Simulation summary

Calculations on a sheet of SnGeS2Se2 [P21/m] (3 layers) with r2SCAN+rVV10 yield a hole mass (harmonic mean over directions) of 0.444 m_e.